crystal & symmetry & method & remark & ε$_{s}$ \\
\hline
trigonal BaClPSr & P3m1, No. 156 & PBEsol & - & 10.1 \\
tetragonal AsGa$_{4}$NPSb & I$\bar{4}$, No. 82 & PBEsol & doubtful & 17.8 \\